DFT results

Formula & Space group & Method & K0 [GPa] \\
\hline
Sn2Ge3C & #156 & PBEsol & 69 \\
MgSc2GeO6 & #146 & r²SCAN & 173 \\
PtCuZn4 & C2/m & PBEsol & 142 \\
LaCeMn2Al6 & Fm-3m & PBEsol & 96 \\
Rb4AuI2Cl & #2 & PET-OMat-S (machine-learned potential) & 9 \\
Fr4HgP2 & #166 & PBEsol & 14 \\
Bi4P3Se & #6 & r²SCAN & 44 \\
Zr4HfSiN2 & #187 & r²SCAN & 154 \\
YSc4GaN6 & #156 & HSE06 & 210 \\
Au2Ag6Bi & #71 & PET-OMAD-S (machine-learned potential) & 104 \\
Cr2CdC & #160 & MACE-MPA-0 (machine-learned potential) & 165 \\
BaMgGa4 & #191 & PET-OMAD-S (machine-learned potential) & 43 \\
Mg2Pt9Ru & #123 & PBEsol & 237 \\
Heusler MnCo2Si & - & r²SCAN & 236 \\
Nb2VMo & #123 & PBEsol & 207 \\
ScSeCl & #59 & MACE-MPA-0+D3(BJ) (machine-learned potential) & 37 \\